First-principles data

DFT (r2SCAN) predicts that Pt2HfAl in P63/mmc has a L* (CIELAB colour) of 66, a CIELAB a* of 8, a b* value of -4 and a C*ab of 9.
DFT (r2SCAN) predicts that Zn5Ga7 in C2/m has a ratio of absorption cross-section to particle volume for a small sphere suspended in water at wavelengths of 400 to 700 nm of 4.7 μm²/μm³ and a ratio of absorption cross-section to particle volume for a small sphere suspended in water at wavelengths of 700 to 1350 nm of 1.5 μm²/μm³.
DFT (r2SCAN) predicts that Ra3Al2Ge2 in Immm has a calculated Eg^SOC of 0.00 eV.
DFT (r2SCAN) gives Eu2Mg(BO3)2 in C2/m a DOS effective mass md* of the conduction band of 0.64 m_e, a NC (300 K) of 1.3e+19 cm^-3, an energy of the next same-spin conduction band above the lowest conduction band of 0.67 eV, a spin splitting between the conduction band edges of 0.68 eV, a hole effective mass mp* of 11 m_e and a density-of-states mass md* for holes of 12 m_e.
DFT (r2SCAN) gives Ca2Al2SiO7 in P-421m an EFG Vzz (Ca) of -3.74 ×10²¹ V/m², a Ca-site field-gradient asymmetry parameter of 0.15, a magnitude of the Ca quadrupole coupling constant of 3.69 MHz, a highest pure quadrupole resonance frequency of calcium of 0.790 MHz, an EFG Vzz (Al) of -2.79 ×10²¹ V/m² and an Al-site field-gradient asymmetry parameter of 0.38.
DFT (r2SCAN) gives dicopper sulfide in Imm2 an electronic DOS at the Fermi energy of 0.005 per eV per atom.
DFT (r2SCAN) predicts that Hf2ZnSb in P21/m has a N_5d(EF) of Hf in states/(eV·Hf atom) of 0.74, a N_3d(EF) of Zn in states/(eV·Zn atom) of 0.021, a N_5s(EF) of Sb in states/(eV·Sb atom) of 0.006 and a N_5p(EF) of Sb in states/(eV·Sb atom) of 0.061.
hybrid DFT (HSE06) gives MnPaNpO6 in C2/c a calculated minimum direct band gap of 2.90 eV.
r2SCAN+rVV10 predicts that Cs2YbMgBi2 in P-4m2 has a bulk modulus B of 19 GPa.
DFT (r2SCAN) predicts that Zr4ON in C2/c has a C44 of 67.0 GPa, a C55 of 78.3 GPa, a C66 of 13.6 GPa, a C15 of -3.6 GPa, a C25 of 0.5 GPa and a C35 of -3.8 GPa.
r2SCAN shifted to the HSE06 gap gives BaBe(AsO4)F in Cc a lowest photon energy with direct absorption coefficient α_dir ≥ 1 μm⁻¹ of 7.06 eV, a calculated absorption onset relative to the band gap of 0.40 eV, a lowest photon energy with direct absorption coefficient α_dir ≥ 10 μm⁻¹ of 7.53 eV, an optical absorption coefficient for vertical transitions at a wavelength of 589 nm of 0.00 per μm and an ideal PCE at 0.5 μm absorber thickness (direct transitions only) of 0.0 %.
DFT (r2SCAN) gives RuIr2 in P-3m1 an interband ε2 averaged over 800–2500 nm of 66.